{"formula": "magnesium cadmium zinc sulfide Mg2CdZn2S5", "sg": "C2, No. 5", "xc": "DFT-r2SCAN", "theoretical density [g/cm³]": 3.43, "signed distance to the hull of all other phases (positive above) [meV/atom]": 22, "crystal binding energy relative to isolated atoms [eV/atom]": 3.42}
{"formula": "BiBO3", "sg": "P213", "xc": "DFT-r2SCAN", "theoretical density [g/cm³]": 6.54, "signed distance to the hull of all other phases (positive above) [meV/atom]": 75, "crystal binding energy relative to isolated atoms [eV/atom]": 5.31}
{"formula": "FeHfTe", "sg": "F-43m", "xc": "DFT-r2SCAN", "theoretical density [g/cm³]": 11.03, "signed distance to the hull of all other phases (positive above) [meV/atom]": 282, "crystal binding energy relative to isolated atoms [eV/atom]": 4.77}
{"formula": "Cd4Te3Se", "sg": "Pmn21", "xc": "DFT-r2SCAN", "theoretical density [g/cm³]": 5.65, "signed distance to the hull of all other phases (positive above) [meV/atom]": 7, "crystal binding energy relative to isolated atoms [eV/atom]": 2.31}